First-principles data

* Mo2B2O9 in Pm: derived from the RPA on formation and cohesion (on r2SCAN's orbitals) formation energy per O atom by the RPA -3.04 eV
* MgScHfTiO6 in R3: derived from the RPA on formation and cohesion (on r2SCAN's orbitals) formation energy per O atom by the RPA -5.71 eV
* BaLa<sub>3</sub>Y<sub>2</sub>ScHfO<sub>12</sub> in P1: derived from the RPA on formation and cohesion (on r2SCAN's orbitals) formation energy per O atom by the RPA -6.20 eV
* 3R-YCuO<sub>2</sub>: derived from the RPA on formation and cohesion (on r2SCAN's orbitals) formation energy per O atom by the RPA -5.31 eV